First-principles data

Task: estimate the optB88-vdW//r2SCAN+rVV10 result for the reaction Si-H* + HfCl4 → Si-Cl* + HfHCl3 on Si(110) surface with each topmost Si atom capped by one hydrogen atom (A = 1.25 nm² per cell) (remark: r2SCAN+rVV10 missed its lab check on barriers).
Answer: ETS − EIS, with the adsorbed state as initial state (IS) 1.36 eV and TS energy relative to separated reactants 0.87 eV

Q: What does transition-state theory on r2SCAN+rVV10 give for the reaction MoO2Cl2 → MoO2Cl* + Cl* at a full inhibitor layer of (dimethylamino)trimethylsilane (bound by SiMe3(NMe2) → SiC3H9* + C2H6N*; 1.2 per nm²), less one molecule per cell, on W(110), with half a layer of O in threefold hollows (2×1) (1.70 nm² cell, gas at 10 Pa) (remark: not checked against measurements; from a constrained structure, not a true saddle; the product can fall back, so it assumes a further step that takes 1 s; with estimated vibrations)?
A: The log10 of net reaction events per site per second at 250 °C, disregarding competing reactions is 3.0, the log10 of net reaction events per site per second at 400 °C, disregarding competing reactions is 2.4 and the log10 of net reaction events per site per second at 550 °C, disregarding competing reactions is 1.8.

Task: estimate the optB88-vdW//r2SCAN+rVV10 result for the reaction Ru(C5H5)* + H2 → RuH(C5H5)* + H* (with that H on an atom that held the fragment) on a-Ta₂O₅ (4.7 OH nm⁻²) holding the O-Ru(C₅H₅)* left by the reaction of bis(cyclopentadienyl)ruthenium with O-H*, which releases cyclopentadiene (A = 1.27 nm² per cell) (remark: not checked against measurements; a bond of the adsorbed molecule is much longer than in the gas; one patch of a glass that a learned potential made; the adsorbed and transition states count from slightly different forms of the surface; the slab has a lower form).
Answer: ETS − EIS, with the adsorbed state as initial state (IS) 1.21 eV

Task: estimate the r2SCAN+rVV10 result for the reaction O-H* + InMe3 → O-InMe2* + CH4 (InMe3 = trimethylindium) at a full inhibitor layer of (dimethylamino)trimethylsilane (bound by SiMe3(NMe2) + H* → SiC3H9* + C2H7N; 2.5 per nm²), less one molecule per cell, on amorphous HfO2 with 6.7 OH per nm² (1.19 nm² cell) (remark: one patch of a glass that a learned potential made).
Answer: transition-state Bader charge of the reacting H atom 0.44 e, transition-state Bader charge of the reacting In atom 1.40 e and transition-state Bader charge of the reacting C atom -0.43 e

Q: What does transition-state theory on rev-vdW-DF2//r2SCAN+rVV10 give for MoCl5 adsorbed on a full inhibitor layer of butyltrihydroxysilane (bound by Si(nBu)(OH)3 → SiC4H11O3* + ½ H2; 5.2 per nm²), less one molecule per cell, on bare Mo(110) (1.54 nm² cell, gas at 10 Pa) (remark: not checked against measurements; each molecule is taken to wait as the bound ion; the adsorbed precursor is ionized, so this holds only at about one per cell; the reference layer relaxed to a lower form; with estimated vibrations)?
A: The log10 of the equilibrium fractional coverage of the molecular (non-dissociated) precursor state at 400 °C, ignoring its reactions is -2.8.

Q: What does RPBE//r2SCAN+rVV10 give for the reaction C6H17N2Si* → CH2* + C5H15N2Si* at a full inhibitor layer of bis(dimethylamino)dimethylsilane (bound by SiMe2(NMe2)2 → SiC6H17N2* + ½ H2; 0.7 per nm²) on Co(0001) (clean surface) (A = 1.47 nm² per cell) (remark: r2SCAN+rVV10 missed its lab check on layers' densities and losses; the products may lie far above their lowest places)?
A: The reaction energy to the adsorbed products is 0.06 eV.

Q: What does transition-state theory on rev-vdW-DF2//r2SCAN+rVV10 give for the reaction C4H9S* → C4H8 + SH* at a full inhibitor layer of butanethiol (bound by BuSH → C4H9S* + ½ H2; 5.6 per nm²) on Cu(110) (clean surface) (A = 1.08 nm² per cell) (remark: r2SCAN+rVV10 missed its lab check on layers' densities and losses; a surface atom is also pulled from its site; other bonds change too; with estimated vibrations)?
A: The log10 of net reaction events per site per second at 150 °C, disregarding competing reactions is -4.4, the log10 of net reaction events per site per second at 250 °C, disregarding competing reactions is -0.9, the log10 of net reaction events per site per second at 350 °C, disregarding competing reactions is 1.4 and the log10 of net reaction events per site per second at 450 °C, disregarding competing reactions is 3.1.

Task: estimate the rev-vdW-DF2//r2SCAN+rVV10 result for the reaction Ru(tmm)(CO)3 → Ru(CO)3* + tmm* (Ru(tmm)(CO)3 = tricarbonyl(trimethylenemethane)ruthenium) on H-terminated Ru(0001) with one H atom in every fcc hollow (A = 1.01 nm² per cell) (remark: r2SCAN+rVV10 missed its lab check on barriers; the saddle may be that of another motion).
Answer: ETS − EIS, with the adsorbed state as initial state (IS) 1.64 eV and TS energy relative to separated reactants 1.23 eV

Q: What does transition-state theory on rev-vdW-DF2//r2SCAN+rVV10 give for the reaction WCl4* + H2 → WHCl3* + HCl on amorphous SiO2 with 4.1 OH per nm², carrying the product of O-H* + WCl5 → O-WCl4* + HCl (1.45 nm² cell, gas at 10 Pa) (remark: not checked against measurements; one patch of a glass that a learned potential made; the precursor's own reaction is doubtful; the saddle may be that of another motion; the slab has a lower form)?
A: The Arrhenius activation energy for reaction from the adsorbed state (250 °C) is 0.93 eV, the log10 of the rate constant from the adsorbed state in s⁻¹ at 250 °C is 2.4, the decadic logarithm of the reverse reaction rate constant, k in s⁻¹, at 250 °C is 12.7 and the log10 of the reaction probability at 250 °C is -11.7.

Task: estimate the transition-state theory on r2SCAN+rVV10 result for the reaction Cu(dmap)2 → Cu(dmap)* + dmap* (Cu(dmap)2 = bis(1-dimethylamino-2-propoxo)copper) on clean TiN(100) surface (10 Pa gas pressure, 1.78 nm² cell) (remark: this method missed its lab check on sticking probabilities; a higher saddle may lie on the way; a lower path may exist; a structure isn't fully relaxed).
Answer: decadic logarithm of the reverse reaction rate constant, k in s⁻¹, at 250 °C 7.9

Q: What does transition-state theory on HSE06-D3(BJ)//r2SCAN+rVV10 give for the reaction Ru(acac)2* + H2 → RuH(acac)* + Hacac on amorphous TiO2 with 4.1 OH per nm², carrying the product of O-H* + Ru(acac)3 → O-Ru(acac)2* + Hacac (10 Pa gas pressure, 1.46 nm² cell) (remark: not checked against measurements; one patch of a glass that a learned potential made; the precursor's own reaction is doubtful; the saddle covers only part of the step)?
A: The Arrhenius activation energy for reaction from the adsorbed state (250 °C) is 1.45 eV, the log10 of the rate constant from the adsorbed state in s⁻¹ at 250 °C is -1.6, the decadic logarithm of the reverse reaction rate constant, k in s⁻¹, at 250 °C is 7.8 and the log10 of the reaction probability at 250 °C is -15.1.

Q: What does transition-state theory on ωB97M-V//r2SCAN+rVV10 give for tricarbonyl(trimethylenemethane)ruthenium adsorbed on a full inhibitor layer of 1,2-ethanedithiol (bound by ethanedithiol + NH2* → C2H5S2* + NH3; 3.4 per nm²), less one molecule per cell, on a-Si₃N₄ with an areal density of 4.3 per nm² for NH₂ and 4.3 per nm² for NH (A = 1.16 nm² per cell) (remark: not checked against measurements; one patch of a glass that a learned potential made; the reference layer relaxed to a lower form; the slab has a lower form; with estimated vibrations)?
A: The Arrhenius desorption activation energy of the intact molecule at 250 °C is 0.79 eV, the log10[k_des,mol (s⁻¹)] at 150 °C is 8.1, the log10[k_des,mol (s⁻¹)] at 250 °C is 10.0 and the log10[k_des,mol (s⁻¹)] at 350 °C is 11.2.

Q: What does transition-state theory on optB88-vdW//r2SCAN+rVV10 give for the reaction MoO2Cl2 → MoOCl2* + O* on bare NiSi(010) surface, indexed in Pnma with b as the shortest axis (10 Pa gas pressure, 1.13 nm² cell) (remark: r2SCAN+rVV10 missed its lab check on sticking probabilities; a structure isn't fully relaxed; includes a rearrangement of the surface; other bonds change too; the adsorbed molecule has a nearly broken bond; the product can fall back, so it assumes a further step that takes 1 s; the slab has a lower form)?
A: The log10 of net reaction events per site per second at 150 °C, disregarding competing reactions is -12.9, the log10 of net reaction events per site per second at 250 °C, disregarding competing reactions is -10.6, the log10 of net reaction events per site per second at 350 °C, disregarding competing reactions is -9.0 and the log10 of net reaction events per site per second at 450 °C, disregarding competing reactions is -7.9.